Simulation summary

| Formula | Space group | System | Theory | K0 [GPa] |
|---|---|---|---|---|
| trigonal ScInGaN3 | P3m1 | +2.25% equibiaxial strain in (0001) | PBEsol | 174 |